{"compound": "tetragonal Zr₃CN₂", "space_group": "I4/mmm, #139", "method": "GGA-PBE", "unit-cell edge length a [Å]": 3.273, "c-axis lattice parameter [Å]": 13.96, "density ρ [g/cm³]": 6.970, "nearest-neighbor distance averaged over all atoms [Å]": 2.303, "minimum atomic pair distance r_min [Å]": 2.292}
{"compound": "WMoSi4", "space_group": "Pmmn", "system": "(010) surface, 7.9 Å film", "method": "GGA-PBE", "nearest-neighbor distance averaged over all atoms [Å]": 2.546, "extent of the slab's atomic coordinates along the surface normal [Å]": 6.342, "minimum atomic pair distance r_min [Å]": 2.534}